DFT results

We ran RPBE//rev-vdW-DF2 on the reaction MoCl4* + H* → MoCl3* + HCl* on Mo(321) precovered with 10.8 H per nm² (1.11 nm² of surface per periodic cell) (remark: the layer rearranges into a higher form than its reference, and a lower one may exist; only an estimate, as no saddle converged; the clean surface's value is doubtful) and found that its transition-state destabilization relative to the clean surface, both energies referenced to the gas (positive = less stable) is 0.94 eV.
When SiH(CH3)3(a) → SiH(CH3)2(a) + CH3(a) on oxygen-precovered ruthenium (0001) at 9.8 O nm⁻² (1.02 nm² of surface per periodic cell) is calculated with RPBE//rev-vdW-DF2 (remark: the barrier may be too high, as the path starts above the reactants' lowest state; the layer rearranges into a higher form than its reference, and a lower one may exist; DFT didn't follow the whole path; the clean surface's value is doubtful), the transition-state destabilization relative to the clean surface, both energies referenced to the gas (positive = less stable) is -0.10 eV.
We ran r²SCAN+rVV10//rev-vdW-DF2 on the reaction Rh(EtCp)(chd)* + H* → Rh(chd)* + EtCpH* on Rh(211) precovered with 11.2 H per nm² (1.78 nm² cell, EtCpH: 1-ethylcyclopentadiene, chd: 1,3-cyclohexadiene) (remark: the same calculation in rev-vdW-DF2 missed its lab check on clean surfaces' barriers; the clean surface's value is doubtful; an earlier saddle may be higher; the slab's lower magnetic state isn't used; it binds differently on the clean surface; the clean surface's cell may differ in width) and found that its transition-state destabilization relative to the clean surface, both energies referenced to the gas (positive = less stable) is -1.42 eV.
When the reaction Ir(EtCp)(cod)* → Ir(cyclo[C(CHCH3)CHCHCHCH])(cod)* + H* on Ir(211) precovered with 5.5 H per nm² (1.82 nm² cell, cod: 1,5-cyclooctadiene) is calculated with rev-vdW-DF2 (remark: this method missed its lab check on clean surfaces' barriers; the clean surface was searched harder than the layer), the transition-state destabilization relative to the clean surface, both energies referenced to the gas (positive = less stable) is 1.33 eV.